Simulation summary

Calculations on ThLaSi2 [Amm2] with r2SCAN yield a density of 7.07 g/cm³, an energy above competing phases of 45 meV/atom, a cohesive energy of 5.52 eV/atom and a states at Fermi level of 0.77 per eV per atom.
Calculations on Bi2O3 [R-3m] with PBE yield a formation energy of -1.0 eV per atom. Measurements on Bi2O3 (P21/c) find a formation enthalpy of -573.9 kJ/mol.
Calculations on Ti2CeN4 [Cmcm] with PBE yield a volume of 11 Å³ per atom.
With r2SCAN+U, we obtain for Pd2MnF6 [P2] a net magnetic moment of 0.1 μB per atom.
Calculations on RhCuSe4 [P2_1/c] with HSE06 yield a calculated band gap of 0.0 eV.
Calculations on CrNa2O2F [P6_3mc] with PBE yield a calculated band gap of 1.8 eV.
Calculations on LiKTe [P4/nmm] with PBE yield a density of 3.16 g/cm³, an energy above competing phases of -46 meV/atom and a cohesive energy of 2.72 eV/atom.
Calculations on Au7Rb2Cs [Amm2] with r2SCAN yield a net magnetic moment of 0.0 μB per atom.
Calculations on SnHgNa2Se4 [I-42m] with r2SCAN+rVV10 yield a net magnetic moment of 0.0 μB per atom.
With r2SCAN+rVV10, we obtain for Mn12F23 [Imm2] a formation energy of -2.8 eV per atom.
With an independent-particle absorption spectrum (r2SCAN, shifted to HSE06's gap), we obtain for Th3As4 [I-43d] (gap: HSE06, wavelength: 589, thickness: 500) a calculated height of the onset of absorption above the band gap of 0.24 eV, a spread of the onset of absorption between polarisations of 0.00 eV, an absorption coefficient at 589 nm of 33.01 per μm, a limiting solar efficiency of a film 500 nm thick of 16.7 %, a refractive index at 589 nm of 4.00 and a birefringence at 589 nm of 0.000.
Calculations on AuLaO3 [Pbcm] (gap: HSE06) with the Bethe-Salpeter equation (on r2SCAN's bands, from HSE06's gap) yield a photon energy of the first bright exciton (counted from HSE06's gap) of 3.17 eV.
With LDA, we obtain for W3Ba2K2O12 [P1] a net magnetic moment of 0.0 μB per atom.
With r2SCAN+U, we obtain for BaCo4O8 [R-3] a largest atomic moment of 2.84 μB, a magnetisation of 0.00 T and a lead of parallel spins over the best other order of -170 meV per magnetic atom.
With PBEsol+DMFT at 600 K with no U on the anions, we obtain for Sr4Fe4O11 [P4/mmm] (double counting: following, kelvin: 600) a magnetic ions' share of the states at the poorer edge of the gap by DMFT, taken as 0 if there is no gap or a wide band sets it of 0.0 %.
With r2SCAN, we obtain for YMnFeO4 [C2/m] a net magnetic moment of 0.0 μB per atom.